Relaxed structures from a DFT study of Te on Si's site at the 90° Shockley partial in Si (Fd-3m)

They can include metastable forms and reference structures, such as a clean host or a free molecule. Learned potentials proposed many of the starting structures, and made any amorphous part.

The defect in the dipole's cell (Si575Te, charge -2), relaxed in r2SCAN:
576
Lattice="18.8433 -18.9121 -0.0004 21.0148 18.9121 -0.0003 0 0 15.3992" pbc="T T T"
Si 16.454 -12.992 0.037
Si 23.084 -12.988 0.042
Si 18.668 -12.203 0.034
Si 25.256 -12.15 0.038
Si 11.924 -9.856 0.025
Si 7.478 -6.658 0.046
Si 9.705 -5.789 0.043
Si 30.736 3.362 0.034
Si 30.719 5.783 0.028
Si 32.946 6.658 0.035
Si 26.26 9.06 0
Si 28.496 9.856 0.027
Si 15.168 12.169 0.024
Si 21.757 12.213 0.031
Si 17.344 13 0.029
Si 23.972 13.001 0.041
Si 21.011 -16.15 0.091
Si 16.556 -15.351 0.073
Si 9.699 -3.373 0.064
Si 31.831 -2.874 0.059
Si 5.072 -2.747 0.1
Si 35.36 2.755 0.078
Si 8.653 2.898 0.127
Si 4.344 3.571 0.096
Si 17.248 15.352 0.07
Si 23.875 15.361 0.08
Si 19.425 16.163 0.079
Si 31.489 -0.572 0.159
Si 4.745 -0.39 0.249
Si 37.971 -0.389 0.153
Si 2.49 0.405 0.175
Si 35.722 0.401 0.188
Si 9.098 0.619 0.526
Si 11.366 0.625 1.43
Te 29.024 -0.491 1.725
Si 15.745 -0.405 1.697
Si 24.597 0.426 1.749
Si 26.358 -3.586 1.837
Si 13.145 -3.481 1.824
Si 19.873 -3.549 1.838
Si 28.602 -3.042 1.838
Si 15.439 -2.748 1.824
Si 22.102 -2.732 1.836
Si 22.36 -0.383 1.786
Si 17.999 0.391 1.766
Si 18.295 2.738 1.823
Si 24.951 2.762 1.845
Si 11.784 2.908 1.785
Si 27.244 3.495 1.849
Si 14 3.591 1.806
Si 20.526 3.551 1.839
Si 14.06 5.931 1.846
Si 15.282 -9.849 1.924
Si 21.935 -9.845 1.92
Si 28.517 -9.792 1.871
Si 17.511 -9.063 1.916
Si 24.131 -9.037 1.913
Si 30.733 -6.783 1.869
Si 17.541 -6.701 1.878
Si 24.136 -6.693 1.88
Si 13.077 -5.861 1.877
Si 19.769 -5.906 1.874
Si 26.344 -5.928 1.863
Si 20.639 5.909 1.872
Si 27.335 5.869 1.892
Si 29.595 6.618 1.946
Si 16.267 6.699 1.867
Si 22.869 6.706 1.883
Si 9.688 6.803 1.864
Si 16.285 9.044 1.903
Si 22.904 9.067 1.917
Si 11.903 9.812 1.87
Si 18.481 9.853 1.913
Si 25.134 9.852 1.928
Si 18.442 12.207 1.95
Si 17.695 -16.144 2.006
Si 19.892 -15.35 2.008
Si 13.082 -13.029 1.966
Si 19.783 -12.995 1.965
Si 15.308 -12.219 1.956
Si 21.98 -12.198 1.961
Si 10.81 -9.03 1.951
Si 10.825 -6.628 1.955
Si 32.911 -5.973 1.952
Si 6.323 -5.885 1.976
Si 32.855 -3.641 2
Si 6.251 -3.513 2.012
Si 34.989 -2.76 2
Si 8.471 -2.648 2.025
Si 31.947 2.633 1.987
Si 5.443 2.77 2.031
Si 34.166 3.51 1.991
Si 7.572 3.664 2.039
Si 7.509 5.996 1.969
Si 29.611 9.025 1.95
Si 25.111 12.222 1.961
Si 20.641 13.004 1.96
Si 20.537 15.359 1.999
Si 22.735 16.153 2.012
Si 1.419 -0.399 2.093
Si 34.61 -0.415 2.109
Si 39.027 0.409 2.08
Si 32.322 0.28 2.19
Si 5.814 0.423 2.198
Si 8.093 -0.309 2.385
Si 12.383 -0.308 3.425
Si 14.674 0.4 3.599
Si 12.027 -2.649 3.741
Si 19.061 -0.407 3.704
Si 25.522 -0.404 3.713
Si 21.298 0.415 3.719
Si 15.008 2.744 3.724
Si 10.781 3.758 3.736
Si 18.623 -9.85 3.846
Si 25.216 -9.822 3.843
Si 14.156 -9.058 3.844
Si 20.836 -9.055 3.84
Si 27.413 -9.048 3.8
Si 14.186 -6.679 3.807
Si 20.856 -6.699 3.805
Si 27.406 -6.727 3.791
Si 29.631 -6.069 3.79
Si 16.435 -5.911 3.798
Si 23.065 -5.894 3.802
Si 29.646 -3.764 3.8
Si 16.537 -3.55 3.756
Si 23.146 -3.541 3.771
Si 18.789 -2.756 3.761
Si 25.36 -2.755 3.772
Si 27.701 0.4 3.786
Si 28.338 2.696 3.793
Si 21.605 2.76 3.765
Si 17.231 3.534 3.751
Si 23.856 3.561 3.775
Si 17.334 5.89 3.788
Si 23.973 5.919 3.806
Si 10.784 6.064 3.776
Si 13.004 6.739 3.776
Si 19.547 6.698 3.8
Si 26.222 6.687 3.819
Si 13.003 9.06 3.796
Si 19.577 9.057 3.834
Si 15.201 9.836 3.831
Si 21.791 9.853 3.846
Si 21.01 -16.152 3.94
Si 16.546 -15.357 3.921
Si 16.447 -12.997 3.886
Si 23.082 -12.991 3.892
Si 18.662 -12.208 3.883
Si 25.254 -12.156 3.888
Si 11.92 -9.861 3.874
Si 7.48 -6.658 3.894
Si 9.706 -5.79 3.891
Si 9.7 -3.374 3.913
Si 31.765 -2.867 3.934
Si 5.073 -2.748 3.949
Si 35.347 2.749 3.926
Si 30.708 3.349 3.891
Si 4.343 3.569 3.945
Si 30.705 5.774 3.883
Si 32.935 6.65 3.886
Si 26.259 9.063 3.85
Si 28.497 9.856 3.875
Si 15.165 12.171 3.871
Si 21.757 12.212 3.88
Si 17.34 13.003 3.878
Si 23.973 13 3.891
Si 17.241 15.356 3.921
Si 23.876 15.36 3.929
Si 19.419 16.162 3.929
Si 37.937 -0.393 3.999
Si 2.491 0.403 4.023
Si 35.667 0.391 4.032
Si 8.653 2.9 3.976
Si 4.747 -0.391 4.098
Si 31.282 -0.579 4.231
Si 9.101 0.621 4.376
Si 11.367 0.625 5.279
Si 29.034 -0.602 5.367
Si 15.742 -0.404 5.552
Si 17.995 0.391 5.624
Si 11.784 2.908 5.635
Si 28.516 -9.795 5.722
Si 30.733 -6.791 5.725
Si 17.539 -6.702 5.729
Si 24.141 -6.693 5.73
Si 13.077 -5.86 5.727
Si 19.766 -5.907 5.727
Si 26.348 -5.924 5.713
Si 19.867 -3.551 5.694
Si 26.4 -3.586 5.691
Si 13.145 -3.481 5.674
Si 28.612 -2.889 5.675
Si 15.439 -2.748 5.675
Si 22.091 -2.737 5.696
Si 22.325 -0.386 5.665
Si 24.546 0.431 5.656
Si 18.293 2.737 5.675
Si 24.946 2.765 5.702
Si 27.238 3.521 5.72
Si 14 3.591 5.656
Si 20.523 3.552 5.693
Si 14.059 5.932 5.697
Si 20.639 5.909 5.723
Si 27.328 5.89 5.75
Si 16.267 6.699 5.716
Si 22.868 6.707 5.735
Si 9.688 6.8 5.714
Si 11.903 9.805 5.722
Si 13.08 -13.026 5.816
Si 19.782 -12.996 5.813
Si 15.307 -12.218 5.805
Si 21.98 -12.199 5.811
Si 15.281 -9.848 5.773
Si 21.935 -9.845 5.77
Si 17.51 -9.063 5.766
Si 10.809 -9.029 5.8
Si 24.131 -9.036 5.764
Si 10.825 -6.626 5.805
Si 32.91 -5.973 5.798
Si 6.324 -5.886 5.824
Si 31.943 2.649 5.849
Si 34.168 3.514 5.84
Si 7.509 5.995 5.819
Si 29.592 6.626 5.8
Si 16.284 9.044 5.751
Si 29.61 9.029 5.801
Si 22.904 9.068 5.767
Si 18.481 9.853 5.762
Si 25.135 9.853 5.78
Si 18.442 12.207 5.797
Si 25.112 12.222 5.81
Si 20.64 13.003 5.808
Si 20.537 15.359 5.846
Si 17.693 -16.145 5.852
Si 19.891 -15.351 5.855
Si 32.844 -3.638 5.852
Si 6.253 -3.513 5.86
Si 34.981 -2.759 5.853
Si 8.473 -2.648 5.873
Si 1.414 -0.399 5.936
Si 39.018 0.407 5.917
Si 5.445 2.77 5.88
Si 7.573 3.663 5.889
Si 22.735 16.152 5.859
Si 34.6 -0.413 5.985
Si 5.819 0.423 6.043
Si 32.3 0.299 6.13
Si 8.096 -0.309 6.233
Si 12.379 -0.308 7.276
Si 28.014 0.323 7.351
Si 25.718 -0.385 7.495
Si 14.67 0.401 7.451
Si 27.412 -6.725 7.639
Si 29.632 -6.048 7.635
Si 16.436 -5.909 7.649
Si 29.635 -3.744 7.609
Si 16.536 -3.549 7.609
Si 23.174 -3.528 7.618
Si 18.787 -2.755 7.616
Si 12.024 -2.65 7.59
Si 25.392 -2.729 7.604
Si 19.054 -0.406 7.566
Si 21.288 0.417 7.593
Si 15.007 2.744 7.575
Si 28.386 2.665 7.612
Si 21.604 2.763 7.619
Si 17.229 3.534 7.601
Si 23.857 3.563 7.631
Si 10.78 3.758 7.586
Si 17.333 5.89 7.636
Si 10.783 6.064 7.627
Si 13.004 6.739 7.627
Si 13.002 9.06 7.649
Si 16.451 -12.993 7.735
Si 23.083 -12.99 7.741
Si 18.666 -12.205 7.732
Si 25.255 -12.154 7.738
Si 11.923 -9.854 7.724
Si 18.628 -9.846 7.695
Si 25.219 -9.82 7.693
Si 14.159 -9.054 7.694
Si 20.841 -9.049 7.69
Si 27.416 -9.045 7.65
Si 7.479 -6.656 7.745
Si 14.187 -6.676 7.657
Si 20.865 -6.692 7.655
Si 23.077 -5.883 7.65
Si 9.706 -5.789 7.742
Si 30.721 3.379 7.746
Si 30.714 5.794 7.734
Si 23.972 5.921 7.661
Si 19.546 6.698 7.65
Si 26.221 6.693 7.678
Si 32.942 6.661 7.737
Si 19.577 9.056 7.682
Si 26.257 9.068 7.705
Si 15.2 9.835 7.678
Si 21.791 9.853 7.695
Si 28.496 9.858 7.726
Si 15.166 12.17 7.716
Si 21.759 12.212 7.727
Si 17.342 13.001 7.727
Si 23.974 13 7.739
Si 21.013 -16.151 7.786
Si 16.553 -15.352 7.769
Si 9.699 -3.373 7.763
Si 31.768 -2.884 7.798
Si 5.075 -2.748 7.796
Si 37.951 -0.393 7.844
Si 35.355 2.755 7.775
Si 8.653 2.898 7.827
Si 4.345 3.57 7.793
Si 17.243 15.353 7.769
Si 23.879 15.359 7.776
Si 19.421 16.161 7.776
Si 4.753 -0.391 7.941
Si 2.5 0.405 7.86
Si 35.69 0.398 7.882
Si 31.316 -0.603 8.157
Si 9.098 0.619 8.226
Si 11.364 0.625 9.13
Si 29.075 -0.597 9.195
Si 15.737 -0.404 9.404
Si 26.421 -3.568 9.529
Si 13.143 -3.48 9.525
Si 19.882 -3.544 9.542
Si 28.641 -2.882 9.511
Si 15.437 -2.747 9.527
Si 22.114 -2.729 9.541
Si 22.407 -0.384 9.49
Si 17.987 0.393 9.479
Si 24.671 0.412 9.454
Si 18.291 2.74 9.527
Si 24.974 2.757 9.541
Si 11.783 2.908 9.486
Si 27.271 3.487 9.549
Si 13.999 3.592 9.508
Si 20.522 3.555 9.544
Si 14.059 5.932 9.548
Si 15.286 -9.843 9.623
Si 21.941 -9.84 9.62
Si 28.517 -9.792 9.573
Si 17.516 -9.058 9.616
Si 24.136 -9.029 9.613
Si 30.731 -6.777 9.572
Si 17.546 -6.697 9.578
Si 24.152 -6.683 9.578
Si 32.917 -5.983 9.648
Si 13.077 -5.859 9.577
Si 19.774 -5.901 9.575
Si 26.358 -5.909 9.559
Si 20.637 5.912 9.574
Si 27.34 5.866 9.59
Si 16.267 6.698 9.564
Si 22.866 6.709 9.587
Si 9.688 6.803 9.565
Si 16.286 9.041 9.597
Si 22.903 9.07 9.619
Si 11.902 9.817 9.572
Si 18.482 9.851 9.61
Si 25.132 9.857 9.632
Si 18.446 12.204 9.644
Si 17.703 -16.14 9.698
Si 19.898 -15.346 9.703
Si 13.089 -13.018 9.665
Si 19.788 -12.991 9.662
Si 15.315 -12.212 9.655
Si 21.984 -12.194 9.66
Si 10.811 -9.026 9.651
Si 10.824 -6.625 9.655
Si 6.323 -5.885 9.675
Si 32.862 -3.652 9.704
Si 6.251 -3.512 9.711
Si 34.994 -2.761 9.703
Si 8.471 -2.648 9.724
Si 39.055 0.415 9.747
Si 31.961 2.658 9.696
Si 5.443 2.77 9.73
Si 34.182 3.523 9.691
Si 7.572 3.664 9.738
Si 7.509 5.996 9.669
Si 29.596 6.631 9.651
Si 29.61 9.033 9.652
Si 25.11 12.225 9.662
Si 20.644 13.002 9.656
Si 20.543 15.357 9.692
Si 22.74 16.152 9.705
Si 1.437 -0.398 9.774
Si 34.652 -0.409 9.836
Si 5.813 0.423 9.895
Si 32.372 0.318 9.994
Si 8.092 -0.309 10.084
Si 12.376 -0.307 11.127
Si 28.09 0.302 11.242
Si 14.664 0.401 11.302
Si 25.412 -2.723 11.449
Si 12.024 -2.649 11.442
Si 19.078 -0.404 11.402
Si 25.771 -0.384 11.354
Si 21.326 0.412 11.413
Si 15.005 2.744 11.425
Si 10.779 3.758 11.437
Si 18.633 -9.84 11.545
Si 25.222 -9.815 11.542
Si 14.162 -9.051 11.544
Si 20.846 -9.044 11.539
Si 27.419 -9.036 11.5
Si 14.19 -6.673 11.507
Si 20.872 -6.687 11.504
Si 27.418 -6.713 11.487
Si 29.638 -6.028 11.487
Si 16.439 -5.906 11.498
Si 23.085 -5.877 11.499
Si 29.65 -3.719 11.462
Si 16.541 -3.546 11.456
Si 23.189 -3.521 11.466
Si 18.795 -2.752 11.46
Si 28.405 2.658 11.462
Si 21.613 2.76 11.462
Si 17.226 3.537 11.452
Si 23.87 3.555 11.468
Si 17.331 5.894 11.488
Si 23.976 5.916 11.505
Si 10.783 6.065 11.477
Si 13.002 6.743 11.477
Si 19.545 6.7 11.501
Si 26.227 6.683 11.516
Si 13.001 9.065 11.498
Si 19.576 9.058 11.534
Si 15.205 9.826 11.526
Si 21.79 9.855 11.546
Si 21.011 -16.15 11.638
Si 16.567 -15.344 11.618
Si 16.46 -12.986 11.585
Si 23.084 -12.987 11.592
Si 18.673 -12.199 11.582
Si 25.256 -12.151 11.588
Si 11.927 -9.851 11.574
Si 7.478 -6.656 11.595
Si 9.704 -5.789 11.592
Si 9.698 -3.373 11.614
Si 31.796 -2.883 11.641
Si 5.073 -2.747 11.648
Si 35.375 2.763 11.62
Si 30.736 3.384 11.592
Si 4.344 3.571 11.644
Si 30.721 5.797 11.582
Si 32.949 6.665 11.587
Si 26.259 9.061 11.551
Si 28.496 9.858 11.577
Si 15.175 12.157 11.562
Si 21.757 12.214 11.58
Si 17.349 12.995 11.574
Si 23.972 13.003 11.591
Si 17.258 15.346 11.614
Si 23.876 15.362 11.629
Si 19.433 16.159 11.621
Si 38.01 -0.389 11.673
Si 2.491 0.405 11.717
Si 35.784 0.417 11.695
Si 8.651 2.9 11.677
Si 4.746 -0.39 11.795
Si 31.402 -0.591 11.985
Si 9.095 0.621 12.078
Si 11.361 0.624 12.982
Si 29.179 -0.579 13.124
Si 15.744 -0.404 13.248
Si 22.403 -0.384 13.333
Si 17.998 0.392 13.315
Si 24.662 0.415 13.287
Si 11.782 2.908 13.336
Si 28.518 -9.789 13.422
Si 30.733 -6.77 13.421
Si 17.547 -6.695 13.427
Si 24.156 -6.678 13.428
Si 13.078 -5.859 13.427
Si 19.775 -5.9 13.423
Si 26.364 -5.9 13.409
Si 26.436 -3.557 13.379
Si 13.145 -3.48 13.374
Si 19.883 -3.544 13.389
Si 28.655 -2.854 13.371
Si 15.439 -2.747 13.374
Si 22.112 -2.73 13.383
Si 18.294 2.739 13.372
Si 24.973 2.757 13.389
Si 27.267 3.496 13.383
Si 13.998 3.592 13.357
Si 20.526 3.552 13.388
Si 14.058 5.932 13.396
Si 20.639 5.91 13.422
Si 27.342 5.874 13.436
Si 16.266 6.7 13.418
Si 22.869 6.705 13.433
Si 9.688 6.805 13.414
Si 11.901 9.821 13.423
Si 13.099 -13.011 13.514
Si 19.787 -12.991 13.514
Si 15.322 -12.206 13.505
Si 21.984 -12.193 13.51
Si 15.29 -9.839 13.473
Si 21.942 -9.838 13.47
Si 17.518 -9.055 13.465
Si 10.811 -9.027 13.501
Si 24.138 -9.025 13.463
Si 10.825 -6.625 13.505
Si 32.927 -5.996 13.49
Si 6.322 -5.885 13.526
Si 32.882 -3.674 13.538
Si 35.009 -2.765 13.541
Si 31.989 2.668 13.531
Si 34.198 3.535 13.537
Si 7.509 5.997 13.519
Si 29.599 6.63 13.499
Si 16.285 9.045 13.453
Si 29.611 9.031 13.502
Si 22.904 9.067 13.467
Si 18.482 9.852 13.463
Si 25.134 9.852 13.479
Si 18.444 12.206 13.499
Si 25.11 12.222 13.511
Si 20.642 13.004 13.509
Si 20.54 15.36 13.547
Si 17.699 -16.141 13.553
Si 19.896 -15.347 13.556
Si 6.25 -3.513 13.562
Si 8.47 -2.648 13.575
Si 1.425 -0.396 13.638
Si 34.765 -0.403 13.625
Si 39.037 0.412 13.62
Si 5.442 2.771 13.58
Si 7.571 3.665 13.589
Si 22.737 16.154 13.56
Si 5.81 0.423 13.747
Si 32.553 0.359 13.729
Si 8.089 -0.309 13.935
Si 12.38 -0.309 14.974
Si 27.95 0.387 14.962
Si 14.672 0.401 15.148
Si 19.07 -0.407 15.245
Si 25.693 -0.383 15.223
Si 27.419 -9.035 15.349
Si 27.417 -6.711 15.336
Si 29.638 -6.027 15.343
Si 16.437 -5.909 15.347
Si 23.078 -5.881 15.347
Si 29.682 -3.71 15.296
Si 16.539 -3.549 15.305
Si 23.173 -3.525 15.314
Si 18.792 -2.754 15.307
Si 12.024 -2.651 15.29
Si 25.394 -2.729 15.29
Si 21.312 0.414 15.254
Si 15.008 2.744 15.273
Si 28.384 2.698 15.317
Si 21.611 2.76 15.31
Si 17.23 3.535 15.3
Si 23.865 3.557 15.315
Si 10.78 3.758 15.286
Si 17.333 5.892 15.337
Si 10.783 6.065 15.326
Si 13.003 6.741 15.325
Si 13.002 9.063 15.345
Si 18.629 -9.844 15.395
Si 25.221 -9.815 15.392
Si 14.16 -9.054 15.394
Si 20.842 -9.048 15.389
Si 14.189 -6.676 15.356
Si 20.866 -6.69 15.353
Si 23.976 5.916 15.354
Si 19.547 6.698 15.35
Si 26.227 6.682 15.366
Si 19.576 9.057 15.384
Si 15.202 9.835 15.383
Si 21.791 9.854 15.395
